DFT results

bare (001) surface of monoclinic HfO2, surface Hf atom (bonded to 6 O, and to Cl of the adsorbate; 1.1 Å below the adsorbate-free surface's top heavy atom) beside intact adsorbed ZrCl4, coverage = 0.95/nm2 by PBEsol ΔSCF on r2SCAN+rVV10 geometries (remark: its lab check passed, but had no case like this; the surface is metastable, as it has a lower form; partly dissociated, with a bond stretched by over 18%; a bond of the surface opens; less sure for a transition metal in a compound) -> Hf 4f7/2 chemical shift referenced to the substrate's own Hf 4f7/2 line 0.15 eV